Simulation summary

Q: What does HSE03 give for As3La8PtTe4 in R-3m, no. 166?
A: The N(E) within ~0.4 eV of E_F is 0.529 states/eV per atom.

Task: estimate the WC result for RuRh3 in Pm-3m.
Answer: N(E) within ~0.4 eV of E_F 1.256 states/eV per atom

Task: estimate the HSE06 hybrid DFT result for a Zn-on-In substitution (4-fold site) in Ba2GaIn3Mg4 in C222, no. 21 (1 in 9).
Answer: N(E) within ~0.4 eV of E_F 0.484 states/eV per atom

Q: What does HSE06 hybrid DFT give for a neutral missing Mg atom in BMg2Pt6 in Fm-3m, no. 225 (36-atom cell)?
A: The N(E) within ~0.4 eV of E_F is 0.462 states/eV per atom.